Crystal; System; Functional; Remark; Result
Cl substituting for Ru at the coincidence interface of RuAl(110) with N-terminated TiN(111); one solute atom per 1.64 nm², matched at 13:21 surface cells, rotated by 11.3°, TiN strained by 1.7% and -1.2%; DFT-r2SCAN; "this method missed its lab check; an idealized interface, with no sites tried inside the TiN; the host has moments that may be an artifact"; "Rice-Wang change in work of separation per solute atom, solute on the TiN fracture surface (negative if embrittling) -1.97 eV; areal change in work of separation caused by the solute (negative if embrittling), solute on the TiN fracture surface -0.19 J/m2"
Cl substituting for Ru at the Σ7 (321)[-111] symmetric tilt grain boundary in CsCl-type RuAl; one solute atom per 1.00 nm²; RPBE; not checked against measurements; solute-induced change in the work of separation per solute atom in the Rice-Wang model, lowest-energy site on either fracture surface (negative = embrittling) -3.67 eV